{"formula": "gas-phase reaction BiH2(SH) → BiH2 + SH", "xc": "CCSD(T)//PBE0-D3(BJ)", "remark": "not checked against measurements", "bond-breaking enthalpy at 298 K [kJ mol⁻¹]": 220.7}
{"formula": "gas-phase reaction Cr(CO)5(NMe3) → Cr(CO)4(NMe3) + CO", "xc": "r2SCAN-D4//PBE0-D3(BJ)", "remark": "this method missed its lab check", "bond-breaking enthalpy at 298 K [kJ mol⁻¹]": 159.7}
{"formula": "gas-phase reaction GaCl2(NEtMe) → GaCl(NEtMe) + Cl", "xc": "ωB97M-V//PBE0-D3(BJ)", "remark": "not checked against measurements", "bond-breaking enthalpy at 298 K [kJ mol⁻¹]": 422.6, "ΔG_r at 298 K and 1 bar [kJ mol⁻¹]": 383, "ΔG_r at 500 K and 1 bar [kJ mol⁻¹]": 356, "ΔG_r at 700 K and 1 bar [kJ mol⁻¹]": 328}
{"formula": "gas-phase reaction VEtCl3 → VCl3 + Et", "xc": "PBE0-D3(BJ)", "bond-breaking enthalpy at 298 K [kJ mol⁻¹]": 159.4, "entropy change of the reaction at 298 K and 1 bar [J/(mol K)]": 181}
{"formula": "the gas-phase reaction ScCp2(OH) → ScCp2 + OH", "xc": "r2SCAN-D4//PBE0-D3(BJ)", "remark": "not checked against measurements", "bond-breaking enthalpy at 298 K [kJ mol⁻¹]": 482.7}
{"formula": "gas-phase reaction Ge(SH)4 → Ge(SH)3 + SH", "xc": "CCSD(T)//PBE0-D3(BJ)", "remark": "not checked against measurements", "bond-breaking enthalpy at 298 K [kJ mol⁻¹]": 302.2}
{"formula": "gas-phase reaction Mo(NH2)5 → Mo(NH2)4 + NH2", "xc": "CCSD(T)//PBE0-D3(BJ)", "remark": "not checked against measurements", "bond-breaking enthalpy at 298 K [kJ mol⁻¹]": 263.8}
{"formula": "the gas-phase reaction Cr(CO)5(SMe2) → Cr(CO)4(SMe2) + CO", "xc": "ωB97M-V//PBE0-D3(BJ)", "remark": "this method missed its lab check", "bond-breaking enthalpy at 298 K [kJ mol⁻¹]": 144.1, "ΔG_r at 298 K and 1 bar [kJ mol⁻¹]": 96, "ΔG_r at 500 K and 1 bar [kJ mol⁻¹]": 62, "ΔG_r at 700 K and 1 bar [kJ mol⁻¹]": 29}
{"formula": "gas-phase reaction GeF4 → GeF3 + F", "xc": "r2SCAN-D4//PBE0-D3(BJ)", "bond-breaking enthalpy at 298 K [kJ mol⁻¹]": 505.4}
{"formula": "the gas-phase reaction CoMe(CO)4 → CoMe(CO)3 + CO", "xc": "CCSD(T)//PBE0-D3(BJ)", "remark": "a ground state's spin is unsure; a large T1 diagnostic", "bond-breaking enthalpy at 298 K [kJ mol⁻¹]": 129.1}
{"formula": "gas-phase reaction Al(NEtMe)3 → Al(NEtMe)2 + NEtMe", "xc": "ωB97M(2)//PBE0-D3(BJ)", "remark": "not checked against measurements", "bond-breaking enthalpy at 298 K [kJ mol⁻¹]": 385.2}
{"formula": "the gas-phase reaction Rh(acac)(chd) → Rh(chd) + acac", "case": "acac: acetylacetonato, chd: 1,3-cyclohexadiene", "xc": "ωB97M-V//PBE0-D3(BJ)", "remark": "not checked against measurements; unsure, as CCSD(T) disagrees; a structure keeps a stray imaginary mode", "bond-breaking enthalpy at 298 K [kJ mol⁻¹]": 429.6, "ΔG_r at 298 K and 1 bar [kJ mol⁻¹]": 362, "ΔG_r at 500 K and 1 bar [kJ mol⁻¹]": 315, "ΔG_r at 700 K and 1 bar [kJ mol⁻¹]": 268}
{"formula": "gas-phase reaction AlH2Cl → AlHCl + H", "xc": "r2SCAN-D4//PBE0-D3(BJ)", "remark": "not checked against measurements", "bond-breaking enthalpy at 298 K [kJ mol⁻¹]": 333.7}
{"formula": "gas-phase reaction SiH3(CH2Ph) → SiH3 + CH2Ph", "xc": "CCSD(T)//PBE0-D3(BJ)", "bond-breaking enthalpy at 298 K [kJ mol⁻¹]": 312.0}
{"formula": "the gas-phase reaction TaCl2(OH)3 → TaCl(OH)3 + Cl", "xc": "ωB97M(2)//PBE0-D3(BJ)", "bond-breaking enthalpy at 298 K [kJ mol⁻¹]": 419.9}
{"formula": "gas-phase reaction AsH2Br → AsH2 + Br", "xc": "CCSD(T)//PBE0-D3(BJ)", "bond-breaking enthalpy at 298 K [kJ mol⁻¹]": 249.1}
{"formula": "gas-phase reaction Fe(chd)(CO)3 → Fe(chd)(CO)2 + CO", "case": "chd: 1,3-cyclohexadiene", "xc": "r2SCAN-D4//PBE0-D3(BJ)", "remark": "this method missed its lab check; a ground state's spin is unsure", "bond-breaking enthalpy at 298 K [kJ mol⁻¹]": 216.0}
{"formula": "gas-phase reaction PtCl4 → PtCl3 + Cl", "xc": "r2SCAN-D4//PBE0-D3(BJ)", "remark": "not checked against measurements; the functionals disagree widely", "bond-breaking enthalpy at 298 K [kJ mol⁻¹]": 220.6}
{"formula": "gas-phase reaction Ti(NMe2)3 → Ti(NMe2)2 + NMe2", "xc": "PBE0-D3(BJ)", "remark": "not checked against measurements", "bond-breaking enthalpy at 298 K [kJ mol⁻¹]": 333.1, "entropy change of the reaction at 298 K and 1 bar [J/(mol K)]": 191}
{"formula": "gas-phase reaction Ga(CF3)Cl2 → GaCl2 + CF3", "xc": "PBE0-D3(BJ)", "remark": "not checked against measurements", "bond-breaking enthalpy at 298 K [kJ mol⁻¹]": 260.0, "entropy change of the reaction at 298 K and 1 bar [J/(mol K)]": 161}
{"formula": "gas-phase reaction WF4(OH)2 → WF3(OH)2 + F", "xc": "ωB97M(2)//PBE0-D3(BJ)", "bond-breaking enthalpy at 298 K [kJ mol⁻¹]": 451.2}
{"formula": "gas-phase reaction ZnMe(O2CH) → ZnMe + O2CH", "xc": "ωB97M(2)//PBE0-D3(BJ)", "remark": "not checked against measurements", "bond-breaking enthalpy at 298 K [kJ mol⁻¹]": 454.7}
{"formula": "gas-phase reaction WCl5(OH2) → WCl5 + H2O", "xc": "ωB97M-V//PBE0-D3(BJ)", "remark": "this method missed its lab check; spin-orbit coupling is treated only roughly", "bond-breaking enthalpy at 298 K [kJ mol⁻¹]": 61.9, "ΔG_r at 298 K and 1 bar [kJ mol⁻¹]": 26, "ΔG_r at 500 K and 1 bar [kJ mol⁻¹]": 1, "ΔG_r at 700 K and 1 bar [kJ mol⁻¹]": -23}
{"formula": "gas-phase reaction Se(NCO)2 → Se(NCO) + NCO", "xc": "CCSD(T)//PBE0-D3(BJ)", "remark": "not checked against measurements", "bond-breaking enthalpy at 298 K [kJ mol⁻¹]": 247.7}